shorted capacitor of polar (Pca21) Hf0.5Zr0.5O2 (001) on Ti-ended TiN(111) and under Ir(111), 8 cation planes thick, ordered alloy, rock-salt TiN and fcc Ir strained to fit the film, abrupt single-domain model, polarization counted from cubic fluorite, at the bottom electrode | LDA on r2SCAN+rVV10 geometries (remark: the same calculation in r2SCAN+rVV10 missed its lab check; the top electrode is strained by up to 6.9%; includes any change in the interface's bonding) | n-type SBH difference between polarization states (away from minus toward the electrode): 0.58 eV
amorphous mixed oxide of indium, gallium and zinc in the atomic proportions 1:3:6, O atom (neighbours Zn at 1.98 Å (which has 4 O), Zn at 2.03 Å (5 O), Zn at 2.05 Å (4 O), In at 2.18 Å (5 O)), non-defective cell, melt-quench realization 8, spectrum broadened by 1 eV, photon energies calibrated using the experimental ZnO peak | LAK with a full core hole on r2SCAN geometries (remark: such values missed their lab check; a learned potential made the glass) | O K-edge absorption onset at a cross section of 0.25 Mb: 531.73 eV | centre of gravity of the oxygen K-edge X-ray absorption spectrum over 528–548 eV: 538.37 eV | O K-edge XANES peak energy (peak 1 of 2): 533.9 eV | O K-edge absorption peak energy (2nd of 2 peaks): 539.1 eV
monoclinic HfO₂ [No. 14], Ti substitutional on Hf next to a N interstitial defect, μ_tot(q = +3) = 0 μB, μ_tot(q = +2) = 1 μB, q = +3 in a metastable atomic configuration | HISS | mass-weighted lattice relaxation ΔQ between the +3 and +2 charge states: 2.57 amu^½ Å | largest single-atom relaxation between charge states +3 and +2: 0.13 Å
aqueous cleavage of the Si-N bond of Si(NH₂)₂(OH)-NHSiH₃ (a cluster model of silicon nitride) by NH₂OH attacking through its O, extra explicit H2O: 3, etchant: 1 M, path: second alternative to the lowest found, mechanism: associative | PBE0-D3(BJ)/SMD//B3LYP-D4 (remark: this method missed its lab check; rough, as a constrained structure stands in for a saddle; ωB97M-V's Si-N barriers are far below those from measured etch rates) | free energy of activation ΔG_act (25 °C, max. rise from reactants or any prior minimum): 68.4 kJ mol⁻¹
MoP [No. 187], interstitial N (Nᵢ) diffusion, fastest diffusion direction, in the (001) plane, p(NH₃) = p(H₂) = 1 bar, assuming a dilute solution and no compound formation | r2SCAN+rVV10 + harmonic transition-state theory on rescaled r2SCAN geometries and vibrations (remark: not checked against measurements) | base-10 logarithm of the permeability in atoms per meter per second at 100 °C: -48.8 | base-10 logarithm of the permeability in atoms per meter per second at 400 °C: -16.4 | base-10 logarithm of the permeability in atoms per meter per second at 800 °C: -1.2
bare Ta(110), ordered monolayer of the phosphonic acid C8H19O3P (R-PO(OH)2 → RPO3* + H2, R = octyl) | BEEF-vdW on rev-vdW-DF2 geometries (remark: not checked against measurements; a small difference, which magnifies errors) | differential reaction energy per molecule from 3.72 to 4.35 molecules/nm² (negative = favorable): -3.7 eV | differential reaction energy per molecule from 4.35 to 5.21 molecules/nm² (negative = favorable): -0.6 eV
(Ca, Sn) co-doped layered hexagonal AlN with 4.17% Ca and 4.17% Sn on the cation sites, layers held flat, stress-free, Al₄₄Ca₂Sn₂N₄₈ SQS supercell, one configuration | r2SCAN+rVV10 (remark: not checked against measurements) | energy relative to the wurtzite phase: 232.8 meV per formula unit
NbSi2 [P6222], Zr on Si's site | optB86b-vdW on r2SCAN geometries (remark: not checked against measurements) | dissolution energy of Zr with elemental bulk Zr and Si as reference states: 1.75 eV
gas-phase dissociative ionization e⁻ + BMe2(OPh) → BMe2⁺ + OPh + 2 e⁻ | CCSD(T)//ωB97X-D3(BJ) (remark: not checked against measurements) | 0 K thermochemical limit for the reaction: 11.21 eV
Ir in place of one Si atom 2.3 Å below the Mo/Si-terminated tetragonal MoSi2(110) surface | RPBE on rescaled rev-vdW-DF2 geometries (remark: the same calculation in rev-vdW-DF2 missed its lab check on pure metals) | E_f(Ir_Si) with respect to solid Ir and Si: 2.15 eV | energy of the impurity at this site relative to the same kind of site 4.5 Å deep (negative means more stable here): -0.58 eV
Ga vacancy near the Al₂O₃/In₀.₅Ga₀.₅As(001) (As-terminated) interface, 2.4 Å into the In0.5Ga0.5As from interface 1, the upper As-terminated (001) face of In0.5Ga0.5As against Al2O3, at a site bonded to 4 As, Fermi level at the VBM of In0.5Ga0.5As, against α-Ga | DFT (r2SCAN) (remark: one site in one model; includes a wider rearrangement of the stack; not converged with the cell's size; a lower state of another sort isn't counted; not checked against measurements) | formation energy, charge state 0: 2.54 eV
Rh(111) (clean surface), adsorbed product of the step C5H5* → C5H4* + H* (earlier: Cp is adsorbed alone), adsorption density 1.01 nm⁻² | r2SCAN on r2SCAN+rVV10 geometries (remark: the product may have lower forms) | electron work function (EWF) with adsorbate: 4.47 eV
zinc-blende InP [No. 216], Be substitutional on In next to a Sn substitutional on In, charge 0, atom: P with 1 Be at 2.30 Å, 1 Sn at 2.54 Å and 2 In at 2.60 Å, 2.3 Å from the defect | PBEsol ΔSCF on r2SCAN geometries (remark: such values missed their lab check, which had only other elements; one k-point can split like atoms by about 0.3 eV) | ΔE_B(P 2p) relative to the perfect crystal: 0.24 eV
(101) face of α-cristobalite (SiO₂) bearing 4.9 single silanols (≡Si–OH) per square nanometre, reaction O-Zr(C5H5)(NMe2)2* + NH3 → O-Zr(NH2)(NMe2)2* + CpH (co-reactant's ligand exchange; following O-H* + ZrCp(NMe2)3 → O-Zr(C5H5)(NMe2)2* + HNMe2; the grafted Zr is bonded to one O of the surface), A_cell = 1.63 nm² | HSE06-D3(BJ)//r2SCAN+rVV10 | E_LUMO of the reacted slab vs. vacuum (any gas-phase product removed): -0.99 eV
hydroxylated α-Al2O3(0001), with 15.3 bridging OH per nm², reaction O-H* + NbF5 → O-NbF4* + HF (first ligand exchange), 1.37 nm² cell | transition-state theory on RPBE//r2SCAN+rVV10 (remark: r2SCAN+rVV10 missed its lab check on barriers; other bonds change too) | log10 k for the surface reaction of the adsorbed reactant (k in s⁻¹, 100 °C): -1.4 | log10 k for the surface reaction of the adsorbed reactant (k in s⁻¹, 200 °C): 1.4 | log10 k for the surface reaction of the adsorbed reactant (k in s⁻¹, 300 °C): 3.2 | log10 k for the surface reaction of the adsorbed reactant (k in s⁻¹, 400 °C): 4.4
Al(111) (clean surface), F atom (in F4W; bonded to W, and to Al of the surface; one of 3 alike) of the adsorbed product of the step WF5* → WF4* + F* (earlier: WF6 dissociates at its bond to F), adsorption density 0.91 nm⁻² | PBEsol ΔSCF on r2SCAN+rVV10 geometries (remark: not checked against measurements; not fully relaxed in its magnetic state; may be in another magnetic state; the product may have lower forms) | F 1s binding energy shift relative to F bonded to W in gas-phase WF₆ (work function of the adsorbate-free surface added): -3.62 eV